Q: What does HSE06 ΔSCF on r2SCAN+rVV10 geometries give for a surface Al atom (bonded to 3 N, and to F of the adsorbate; 1.8 Å below the adsorbate-free surface's top heavy atom) beside reacted WF6 (split into F5H2NW (with NH2 from the slab, on N) and F (on Al)) on AlN(10-10) surface with every topmost Al capped by one NH2 and every topmost N by one H (areal coverage of 1.08 per square nanometer) (remark: its lab check passed, but had no case like this; its calibration, in a metal, may not carry over; other products may be lower)?
A: The BE(Al 2p3/2) relative to E_vac of the surface prior to adsorption (single-line experimental calibration) is 77.72 eV.

Task: estimate the PBEsol ΔSCF on r2SCAN+rVV10 geometries result for a surface Al atom (bonded to 7 Al, and to C of the adsorbate; 0.3 Å above the adsorbate-free surface's top heavy atom) beside the adsorbed product of the step CoCp2 → Co(C5H5)* + C5H5* on adsorbate-free Al(111) (areal coverage of 0.91 per square nanometer) (remark: its lab check passed, but had no case like this; the product may have lower forms).
Answer: Al 2p3/2 core-level binding energy (CLBE, Fermi-level reference, aligned to one measured peak) 73.02 eV and Al 2p3/2 binding energy shift relative to the substrate peak 0.38 eV

Q: What does r2SCAN ΔSCF on r2SCAN+rVV10 geometries give for an Al atom (in C2H6Al; bonded to 2 C, and to 2 O of the surface) of reacted AlMe3 (split into C2H6Al (on Al and O) and CH3 (on Al)) on hydroxylated α-Al2O3(1-102), with 4.1 terminal OH and 4.1 bridging OH per nm² (coverage 0.82 per nm²) (remark: its lab check passed, but had no case like this; its calibration, in a metal, may not carry over; other products may be lower)?
A: The BE(Al 2p3/2) relative to E_vac of the surface prior to adsorption (single-line experimental calibration) is 79.08 eV.

Q: What does r2SCAN ΔSCF on r2SCAN+rVV10 geometries give for an Al atom (bonded to 3 N, and to O of the surface) of intact adsorbed Al(NMe2)3 on amorphous HfO2 surface at a coverage of 6.7 OH per nm² (areal coverage of 0.84 per square nanometer) (remark: its lab check passed, but had no case like this; one small patch, and a learned potential made the glass; its calibration, in a metal, may not carry over; at best metastable, as a reacted form is lower)?
A: The BE(Al 2p3/2) relative to E_vac of the surface prior to adsorption (single-line experimental calibration) is 78.11 eV.